Calculated properties

With revPBE, we obtain for an isolated sheet of GeSb2Se4 (remark: doubtful) an electron affinity of 5.55 eV.
Calculations on a sheet of Hf3TiSSe7 with PBEsol yield an electron affinity of 5.31 eV.
With HSE06, we obtain for an isolated sheet of SnBi2Te4 an electron affinity of 4.26 eV.
With PBE, we obtain for an isolated sheet of WMoS4 (+1.5% in-plane biaxial strain) an electron affinity of 4.33 eV.
With HSE06, we obtain for a sheet of InGaS2 (-0.5% biaxial strain in its plane) (remark: doubtful) an electron affinity of 3.93 eV.
With RPBE, we obtain for an isolated sheet of YInSe2Cl2 (in the YInTe2Cl2 lattice) (remark: doubtful) an electron affinity of 4.16 eV.
Calculations on an isolated sheet of In2TeSe with LDA (remark: doubtful) yield an electron affinity of 4.33 eV.
With PBE, we obtain for an isolated sheet of Sn2CO2 (+6% in-plane biaxial strain) an electron affinity of 6.04 eV.
With PBEsol+D3(BJ), we obtain for an isolated sheet of GeS (+0.5% in-plane biaxial strain) (remark: doubtful: it relaxed to a cell whose proportions differ from the given one's by over 8%) an electron affinity of 3.38 eV.
Calculations on an isolated sheet of NiSbS3 with PBE yield an electron affinity of 4.78 eV.
With WC, we obtain for an isolated sheet of CrI3 an electron affinity of 4.34 eV.
With HSE06, we obtain for an isolated sheet of GeSSe (-1.6% in-plane biaxial strain) (remark: doubtful: the step to a band edge, which was taken from another method's bands, may not hold here) an electron affinity of 5.16 eV.
With PBE, we obtain for an isolated sheet of Ge5SnO6 (remark: doubtful) an electron affinity of 2.68 eV.
With PBE, we obtain for a sheet of MoSTe (+1.5% biaxial strain in its plane) (remark: doubtful) an electron affinity of 3.58 eV.
With PBEsol, we obtain for a sheet of SnO (on the lattice of PbO) an electron affinity of 2.93 eV.
With PBEsol, we obtain for an isolated sheet of PbO (+1% in-plane biaxial strain) an electron affinity of 2.19 eV.